Computed values

InGaAsBi (#25); PET-OMAD-S (machine-learned potential); compression modulus: 45 GPa